{"formula": "thortveitite-type zinc pyrovanadate", "case": "p-type carriers", "xc": "HSE06 + spin-orbit coupling", "Seebeck coefficient at 900 K (doping 1e+18 per cm³) [μV/K]": 793, "Seebeck coefficient at 900 K (doping 1e+19 per cm³) [μV/K]": 595, "Seebeck coefficient at 900 K (doping 1e+20 per cm³) [μV/K]": 397, "Seebeck coefficient at 900 K (doping 1e+21 per cm³) [μV/K]": 204}
{"formula": "CdRb2O2", "sg": "Pbcn", "case": "electrons as charge carriers", "xc": "r²SCAN + spin-orbit coupling", "Seebeck coefficient at 900 K (doping 1e+18 per cm³) [μV/K]": -516, "Seebeck coefficient at 900 K (doping 1e+19 per cm³) [μV/K]": -320, "Seebeck coefficient at 900 K (doping 1e+20 per cm³) [μV/K]": -143}
{"formula": "cubic K2PtBr6", "sg": "Fm-3m", "case": "holes", "xc": "r²SCAN + spin-orbit coupling", "remark": "The undoped crystal's own electrons and holes change the coefficient by 10 μV/K or more up to 10¹⁸ per cm³ at 900 K, and the second set's often at heavier doping and lower temperature too. Those values hang on the gap, and on giving electrons and holes the same relaxation time. r2SCAN usually makes a gap too narrow. HSE06 gives these bands a gap of 1.94 eV", "Seebeck coefficient at 900 K (doping 1e+18 per cm³) [μV/K]": 599, "Seebeck coefficient at 900 K (doping 1e+19 per cm³) [μV/K]": 608, "Seebeck coefficient at 900 K (doping 1e+20 per cm³) [μV/K]": 413, "Seebeck coefficient at 900 K (doping 1e+21 per cm³) [μV/K]": 220}
{"formula": "SnTiF6", "sg": "C2/c", "case": "p-type carriers", "xc": "HSE06 + spin-orbit coupling", "Seebeck coefficient at 900 K (doping 1e+18 per cm³) [μV/K]": 768, "Seebeck coefficient at 900 K (doping 1e+19 per cm³) [μV/K]": 570, "Seebeck coefficient at 900 K (doping 1e+20 per cm³) [μV/K]": 372, "Seebeck coefficient at 900 K (doping 1e+21 per cm³) [μV/K]": 178}